{"compound": "Ni in place of one Ru atom in the top plane of the Ru(0001) surface", "method": "BEEF-vdW on rescaled rev-vdW-DF2 geometries", "remark": "the same calculation in rev-vdW-DF2 missed its lab check on pure metals", "substitution energy relative to bulk Ru and ferromagnetic bulk Ni [eV]": -0.05, "segregation energy E_seg with respect to the same type of site at a depth of 4.2 Å (negative if this site is favoured) [eV]": -0.37}
{"compound": "substitutional Ag at a site 4.4 Å below the Mo(110) surface", "method": "r²SCAN+rVV10 on rescaled rev-vdW-DF2 geometries", "remark": "the same calculation in rev-vdW-DF2 missed its lab check on pure metals", "E_sub (Ag replacing Mo, solid Ag and Mo as references) [eV]": 2.00}
{"compound": "Ni in place of one Mo atom 2.3 Å below the Mo/Si-terminated tetragonal MoSi2(110) surface", "method": "rev-vdW-DF2", "remark": "this method missed its lab check on pure metals", "substitution energy relative to bulk Mo and ferromagnetic bulk Ni [eV]": 1.87, "segregation energy E_seg with respect to the same type of site at a depth of 4.6 Å (negative if this site is favoured) [eV]": -0.23}
{"compound": "Ta in place of one Co atom 0.7 Å below the Si-terminated CoSi2(111) surface", "method": "r²SCAN+rVV10 on rescaled rev-vdW-DF2 geometries", "remark": "the same calculation in rev-vdW-DF2 missed its lab check on pure metals; the thin clean slab is slightly more stable with its upper planes slid", "formation energy of substitutional Ta on the Co site, referenced to solid Ta and ferromagnetic solid Co [eV]": 1.53, "segregation energy E_seg with respect to the same type of site at a depth of 3.8 Å (negative if this site is favoured) [eV]": -0.65}
{"compound": "Mg substituting for one Si atom in the top layer of the Ni/Si-terminated NiSi(111) surface", "system": "crystal axes b, a, c in order of increasing length", "method": "r²SCAN+rVV10 on rescaled rev-vdW-DF2 geometries", "remark": "the same calculation in rev-vdW-DF2 missed its lab check on pure metals", "E_sub (Mg replacing Si, solid Mg and Si as references) [eV]": -0.28, "segregation energy E_seg with respect to the same type of site at a depth of 4.9 Å (negative if this site is favoured) [eV]": -0.98}
{"compound": "P substituting for one Ti atom 1.3 Å beneath the Si-terminated (021) surface of C49-TiSi2", "system": "axes a < c < b, P relaxes off the site", "method": "rev-vdW-DF2", "remark": "this method missed its lab check on pure metals; the real surface would probably be partly covered by its own adatoms; metastable, as the impurity lies lower away from the site", "substitutional impurity formation energy (μ_P set by gaseous PH3 minus 3/2 H2, μ_Ti by bulk solid Ti) [eV]": 2.12}